Within RPBE//r2SCAN+rVV10, the reaction RuCpEt(CO)2 → Ru(C5H5)Et(CO)* + CO* (RuCpEt(CO)2 = dicarbonyl(cyclopentadienyl)(ethyl)ruthenium) on bare C54-phase TiSi₂(001) (1.57 nm² periodic slab model) (remark: not checked against measurements; other bonds change too; the slab has a lower form) is found to have an adsorbed-product state energy with respect to the isolated reactants of 0.04 eV.
the gas-phase dissociation SbEtCl2⁻ → SbCl2 + C2H5⁻ was studied in ωB97M-V//ωB97X-D3(BJ) (remark: not checked against measurements), where its ΔE_diss(0 K) equals 4.24 eV.